With HSE06 hybrid DFT, we obtain for Al_Si-Hf_Si in β-trisilicon tetranitride [P6₃/m, No. 176] a binding energy (positive if they attract) (Fermi level at the valence band's top) of 0.08 eV, a binding energy (positive if they attract) (Fermi level at mid-gap) of -0.03 eV and a binding energy (positive if they attract) (between neutral defects) of 0.08 eV.
Calculations on C_O-Zr_Al in α-aluminum(III) oxide [R3̄c, No. 167] with r2SCAN meta-GGA (remark: C_O–Zr_Al(+5) may not be converged; the host may rearrange around C_O–Zr_Al(+5); C_O(+4) may not be converged) yield a binding energy (positive if they attract) (C_O(+4) + Zr_Al(+1) → C_O–Zr_Al(+5)) of -1.35 eV.
With r2SCAN meta-GGA, we obtain for Nb₂S₃ [P2₁/m, No. 11] a nearest neighbours (Nb–S) of 2.39 Å.
Calculations on N_O in δ′-strontium metasilicate (Wyck. 4e, frac. coords 0.32 0.06 0.54, defect's lowest-energy growth limit) with r²SCAN with HSE06 band edges yield a formation energy with Fermi level at valence band top (charge +3) of -0.31 eV, a formation energy with Fermi level at valence band top (charge +2) of 0.45 eV, a formation energy with Fermi level at valence band top (charge 0) of 2.27 eV and a formation energy with Fermi level at valence band top (charge -1) of 4.50 eV.
With r2SCAN meta-GGA, we obtain for the (10-14) surface of HgCd2O3 [R-3m] (ending in O over Cd) a surface energy of 0.54 J/m2.
Calculations on La_Ca in CaZn₂Sb₂ [P3̄m1, No. 164] (optimal growth conditions for forming the defect) with r²SCAN+rVV10 with HSE06 band edges (remark: further charges may be stable) yield a formation energy with Fermi level at valence band top (charge +1) of 0.26 eV and a formation energy with Fermi level at valence band top (charge 0) of 0.75 eV.
Calculations on Al_Si-P_Si in diamond cubic elemental silicon [Fd3̄m, No. 227] with HSE06 hybrid DFT yield a net spin moment (charge 0) of 0 μB.
With r²SCAN+rVV10 with HSE06 band edges, we obtain for K vacancy in CsK2Sb [Fm-3m] (in the growth that favours it most) (remark: further charges may be stable) a formation energy with Fermi level at valence band top (charge -1) of 0.72 eV.
Calculations on a (100) slab of Nb₅MoSn₂ [P4̄m2, No. 115] (half a layer of NbMoSn termination above Nb) with r2SCAN meta-GGA yield a surface energy of 2.28 J/m2.
Calculations on a (101̄1) slab of Zr₅GeSb₃ [P6₃/mcm, No. 193] (half a layer of Zr₂Ge termination above Sb) with r2SCAN meta-GGA yield a surface energy of 1.35 J/m2.
With r2SCAN meta-GGA, we obtain for zinc diarsenide (ZnAs₂) [P4₃2₁2, No. 96] a nearest neighbours (As–As) of 2.40 Å and a nearest neighbours (Zn–As) of 2.45 Å.
Calculations on the (10-11) surface of SrCa2P2 [P-3m1] (ending in Ca over P) with r²SCAN+rVV10 yield a calculated gap at face of 1.93 eV.
With r²SCAN+U, we obtain for the (10-11) surface of KCrO2 [R-3m] (ending in half a plane of K over O) (remark: The ionisation energy lies outside the usual range, so it may be wrong) a moment within spheres of topmost atoms (Cr) of 2.36 μB.
Calculations on Tl2TeF [C2/m] with r²SCAN+rVV10 yield a formation energy of -1.02 eV/atom.
With r2SCAN meta-GGA, we obtain for the (0001) surface of Ba3NiIr2O9 [P63/mmc] (ending in half a plane of Ni over BaO3) an outer atoms move out from slab middle (Ni) of -0.69 Å.
With r²SCAN with HSE06 band edges, we obtain for Hᵢ in C3A (Ca₃Al₂O₆) [I4/mmm, No. 139] (optimal growth conditions for forming the defect) a formation energy with Fermi level at valence band top (charge +1) of -0.29 eV and a formation energy with Fermi level at valence band top (charge -1) of 3.00 eV.